First-principles data

Experimentally, unstrained Ca2Si (Pnma) has a band gap of 0.9 eV (298 K, from conductivity slope or optical absorption edge, not stated which). We ran HSE06@PBE on orthorhombic Ca2Si (-1% axial strain in the [010] direction) and found that its theoretical min. direct gap is 0.751 eV.